Simulation summary

Task: estimate the r²SCAN result for ordered In0.4Ga0.6P in R3m, No. 160.
Answer: effective mass of electrons 0.17 mₑ

Q: What does DFT-LDA give for TiSi3O8 in R3m (+3.38% shear strain between [0001] and [1-100]) (remark: doubtful: the differences between the cells may be largely numerical noise or rounding)?
A: The effective mass of electrons is 4.38 mₑ.

Task: estimate the optB88-vdW result for Ba2TiSnO6 in Amm2, No. 38 (+2.4% [100] uniaxial strain, lateral dimensions fixed).
Answer: effective mass of electrons 0.37 mₑ

Task: estimate the GGA-PBEsol result for Cu3TeS3Cl in R3m, No. 160 (biaxial ε∥ = +2%, (0001) plane).
Answer: effective mass of electrons 0.33 mₑ

Task: estimate the vdW-DF2 result for PbSnO3 in Pca21, No. 29.
Answer: effective mass of electrons 0.60 mₑ

Q: What does DFT-LDA give for HfTiO4 in Pmn21 (+3.38% shear strain between [001] and [010])?
A: The effective mass of electrons is 1.00 mₑ.

Task: estimate the GGA-PBEsol result for SrAl2ZrO6 in I-42m, No. 121 (in the BaAl2ZrO6 lattice).
Answer: effective mass of electrons 1.40 mₑ

In the lab, unstrained ZnS (phase not stated) shows an electron mass of 0.28 m_e (300 K).
Task: estimate the GGA-PBE result for 6H-ZnS in P63mc, No. 186 (biaxial ε∥ = -3%, (0001) plane).
Answer: effective mass of electrons 0.18 mₑ

Task: estimate the mBJ result for KCuO in I4/mmm.
Answer: effective mass of electrons 0.63 mₑ

Task: estimate the PBE+U result for CdMnTi2O6 in R3, No. 146 (remark: doubtful).
Answer: effective mass of electrons 2.60 mₑ

Q: What does GGA-PBEsol give for HfSiC2 in P3m1 (remark: doubtful)?
A: The effective mass of electrons is 0.61 mₑ.

Q: What does GGA-PBEsol give for Cs3AuS in P63/mmc, No. 194?
A: The effective mass of electrons is 0.57 mₑ.

Q: What does GGA-PBEsol give for In3GaAl2N6 in P3m1, No. 156 (uniaxial [1-100] strain of +0.75%)?
A: The effective mass of electrons is 0.11 mₑ.

Task: estimate the LDA+U result for MgGeHf2O6 in R3, No. 146.
Answer: effective mass of electrons 1.91 mₑ

Q: What does GGA-PBEsol give for YLuTa2O8 in P2, No. 3 (biaxial ε∥ = +2.4%, (010) plane)?
A: The effective mass of electrons is 1.81 mₑ.

Task: estimate the mBJ result for LiGaO2 in Pna21, No. 33 (biaxial ε∥ = -0.5%, (010) plane).
Answer: effective mass of electrons 0.52 mₑ